Computed values

With r2SCAN+U, we obtain for Cr8Sc7SrTe8O48 (space group P-1, No. 2) (remark: the magnetic order is undecided) a largest site-resolved magnetic moment of 2.38 μB, a saturation magnetic polarisation J_s of 0.00 T, a magnitude of the spin polarisation P at the Fermi energy of 0.00 % and a min(E_non-FM) − E_FM of -4 meV per magnetic atom.

With r2SCAN+rVV10, we obtain for NiTaCs2Se4 (space group C2/c, No. 15) (remark: the magnetic order is undecided) a largest site-resolved magnetic moment of 0.86 μB, a saturation magnetic polarisation J_s of 0.04 T and a min(E_non-FM) − E_FM of 0.0 meV per magnetic atom.

With r²SCAN, we obtain for FeTaSi (space group Pnma, No. 62) a largest site-resolved magnetic moment of 2.17 μB, a saturation magnetic polarisation J_s of 0.00 T, a magnitude of the spin polarisation P at the Fermi energy of 0.00 % and a min(E_non-FM) − E_FM of -81 meV per magnetic atom.

Calculations on CoZr31N32 (space group Pm-3m) with r²SCAN (remark: the magnetic order is undecided) yield a largest site-resolved magnetic moment of 2.06 μB, a saturation magnetic polarisation J_s of 0.04 T, a magnitude of the spin polarisation P at the Fermi energy of 2 % and a min(E_non-FM) − E_FM of -5 meV per magnetic atom.

Calculations on CaCoOSe (space group P63mc) with r2SCAN+rVV10 yield a largest site-resolved magnetic moment of 2.13 μB, a saturation magnetic polarisation J_s of 0.00 T and a min(E_non-FM) − E_FM of -55 meV per magnetic atom.

Calculations on TmIr (space group Pm-3m) with r²SCAN (remark: 4f moments left out; the magnetic order is undecided) yield a largest site-resolved magnetic moment of 0.17 μB, a saturation magnetic polarisation J_s of 0.00 T, a magnitude of the spin polarisation P at the Fermi energy of 0.00 % and a min(E_non-FM) − E_FM of -3 meV per magnetic atom.

With r²SCAN, we obtain for GdCN2Cl (space group P21/m, No. 11) a largest site-resolved magnetic moment of 6.91 μB, a saturation magnetic polarisation J_s of 0.00 T and a min(E_non-FM) − E_FM of -1 meV per magnetic atom.

Calculations on SnTi2Hf (space group Cmcm, No. 63) with r²SCAN yield a largest site-resolved magnetic moment of 0.74 μB, a saturation magnetic polarisation J_s of 0.00 T, a magnitude of the spin polarisation P at the Fermi energy of 0.00 % and a min(E_non-FM) − E_FM of -25 meV per magnetic atom.

Calculations on MoSn7Zn8Cu16S32 (space group Cm, No. 8) with r2SCANh (remark: the magnetic order is undecided) yield a largest site-resolved magnetic moment of 1.21 μB and a saturation magnetic polarisation J_s of 0.02 T.

With r²SCAN, we obtain for Gd3Al (space group Pm-3m) a largest site-resolved magnetic moment of 7.51 μB, a saturation magnetic polarisation J_s of 2.43 T, a magnitude of the spin polarisation P at the Fermi energy of 34 % and a min(E_non-FM) − E_FM of 25 meV per magnetic atom.

With r²SCAN, we obtain for IrNi4 (space group I4/m, No. 87) a largest site-resolved magnetic moment of 0.82 μB, a saturation magnetic polarisation J_s of 0.78 T, a magnitude of the spin polarisation P at the Fermi energy of 70 % and a min(E_non-FM) − E_FM of 44 meV per magnetic atom.

Calculations on TcZn16Si15O48 (space group P1, No. 1) with r²SCAN (remark: the magnetic order is undecided) yield a largest site-resolved magnetic moment of 1.42 μB, a saturation magnetic polarisation J_s of 0.04 T and a min(E_non-FM) − E_FM of 0.0 meV per magnetic atom.

With r2SCAN+U, we obtain for Cs3CaCu4(SO4)8 (space group P1) (remark: the magnetic order is undecided) a largest site-resolved magnetic moment of 1.03 μB, a saturation magnetic polarisation J_s of 0.05 T and a min(E_non-FM) − E_FM of -2 meV per magnetic atom.

Calculations on Gd4Si3S12 (space group P21/c) with r²SCAN (remark: the magnetic order is undecided) yield a largest site-resolved magnetic moment of 6.99 μB, a saturation magnetic polarisation J_s of 0.37 T and a min(E_non-FM) − E_FM of 0.0 meV per magnetic atom.

Calculations on Co3In2O8 (space group C2/m) with r2SCAN+U yield a largest site-resolved magnetic moment of 0.23 μB, a saturation magnetic polarisation J_s of 0.09 T, a magnitude of the spin polarisation P at the Fermi energy of 100 % and a min(E_non-FM) − E_FM of 50 meV per magnetic atom.

Calculations on Ni7PbC32O32 (space group P1, No. 1) with r2SCAN+rVV10 yield a largest site-resolved magnetic moment of 0.13 μB, a saturation magnetic polarisation J_s of 0.00 T and a min(E_non-FM) − E_FM of 30 meV per magnetic atom.

With r²SCAN, we obtain for Fe2WB4 (space group Immm, No. 71) a largest site-resolved magnetic moment of 1.84 μB, a saturation magnetic polarisation J_s of 0.00 T, a magnitude of the spin polarisation P at the Fermi energy of 0.00 % and a min(E_non-FM) − E_FM of -89 meV per magnetic atom.

With r2SCAN+rVV10, we obtain for UCCl (space group C2/m) a largest site-resolved magnetic moment of 1.78 μB, a saturation magnetic polarisation J_s of 0.00 T, a magnitude of the spin polarisation P at the Fermi energy of 0.00 % and a min(E_non-FM) − E_FM of -79 meV per magnetic atom.

With r2SCAN+U, we obtain for Na3CoO3 (space group P-1) a largest site-resolved magnetic moment of 2.75 μB, a saturation magnetic polarisation J_s of 0.00 T and a min(E_non-FM) − E_FM of -3 meV per magnetic atom.

Calculations on Mo11Hf6RhO48 (space group Cm, No. 8) with r2SCAN+rVV10 (remark: the magnetic order is undecided) yield a largest site-resolved magnetic moment of 0.32 μB, a saturation magnetic polarisation J_s of 0.01 T and a min(E_non-FM) − E_FM of 0.0 meV per magnetic atom.

Calculations on Ni7Gd2 (space group R-3m, No. 166) with r²SCAN yield a largest site-resolved magnetic moment of 7.12 μB, a saturation magnetic polarisation J_s of 1.16 T, a magnitude of the spin polarisation P at the Fermi energy of 51 % and a min(E_non-FM) − E_FM of -30 meV per magnetic atom. In the lab, Ni7Gd2 (phase not stated) shows a saturation moment per atom of 1.406 μB (probably not fully saturated).

With r2SCAN+U, we obtain for chromium monoxide (CrO) (space group Pmmn, No. 59) a largest site-resolved magnetic moment of 2.99 μB and a saturation magnetic polarisation J_s of 0.00 T.

Calculations on Nb8InGd7O32 (space group C2, No. 5) with r²SCAN (remark: the magnetic order is undecided) yield a largest site-resolved magnetic moment of 6.88 μB, a saturation magnetic polarisation J_s of 0.14 T and a min(E_non-FM) − E_FM of -1 meV per magnetic atom.

Calculations on PbRh2Pr (space group Fm-3m, No. 225) with r²SCAN (remark: 4f moments left out) yield a largest site-resolved magnetic moment of 0.35 μB, a saturation magnetic polarisation J_s of 0.11 T, a magnitude of the spin polarisation P at the Fermi energy of 9 % and a min(E_non-FM) − E_FM of 9 meV per magnetic atom.